First-principles data

Q: What does LAK ΔSCF on r²SCAN geometries give for an In atom (with a share of the trapped electrons; neighbours O at 2.08, 2.10 and 2.36 Å; nearest metal Zn at 2.93 Å; 3.27 Å from the defect) at an O vacancy holding one H (charge -1; as H on metal; the missing O was bonded to 2 In, 1 Ga and 1 Zn; nearest metals Zn at 1.6 Å, Ga at 2.2 Å, In at 2.4 Å, Ga at 3.1 Å and In at 3.3 Å) in glassy InGaZnO4 (remark: not checked against measurements; a learned potential made the glass; metals trap two of the electrons, and in HSE06 such forms are almost never as stable as charge +1; without the cell's charged background, about 0.2 eV higher per unit of positive charge)?
A: The core-level In 3d binding-energy shift (relative to its element's mean in the defect-free film) is -0.24 eV.